At the DFT-r2SCAN level, MnRhGe (#46) shows a density of electronic states at ε_F of 0.37 per eV per atom.
According to DFT-r2SCAN, Ca2Cu5Zn4 (Fmmm) has a plasma frequency of 5.13 eV, a r.m.s. Fermi speed of 6.37 ×10⁵ m/s, a resistivity–mean free path product (ρλ) of 13.4 ×10⁻¹⁶ Ω m², a minimum unscreened plasma frequency of 4.65 eV, a maximum plasma frequency of 5.94 eV and a ρ_0λ along the best axis of 10.4 ×10⁻¹⁶ Ω m².
At the DFT-r2SCAN level, ZrTiCSe (P63mc) shows a Se 4p PDOS per atom integrated over occupied states of 4.6 and an occupied Se 4p band center relative to the Fermi level of -4.63 eV.
According to DFT-r2SCAN, Mg8AgSn2 (#12) has a plasma frequency of 4.41 eV, a r.m.s. Fermi speed of 7.14 ×10⁵ m/s, a resistivity–mean free path product (ρλ) of 19.6 ×10⁻¹⁶ Ω m², a minimum unscreened plasma frequency of 4.37 eV, a maximum plasma frequency of 4.46 eV and a ρ_0λ along the best axis of 18.8 ×10⁻¹⁶ Ω m².